Task: estimate the DFT-r2SCAN result for potassium manganese oxide (KMnO2) (I-42d).
Answer: total magnetic moment per atom 0.00 Bohr magnetons per atom

Q: What does DFT-PBE give for rubidium gallium sulfide (RbGaS2) (C2/c)?
A: The total magnetic moment per atom is 0.00 Bohr magnetons per atom.

Q: What does r²SCAN+rVV10 give for cesium technetium bromide (CsTcBr3) (Pm-3m)?
A: The total magnetic moment per atom is 0.00 Bohr magnetons per atom.

Task: estimate the r²SCANh result for radium mercury tungsten oxide (Ra2HgWO6) (Fm-3m).
Answer: total magnetic moment per atom 0.00 Bohr magnetons per atom